Sc2CdO4 (space group Fd-3m, no. 227), put: acceptor, on: cation, density: 19, kelvin: 700, level: hse06-edges | py-sc-fermi, on r²SCAN's energies with HSE06's band edges (remark: or less) | log₁₀ of the hole density p (cm⁻³) at 700 K 8.2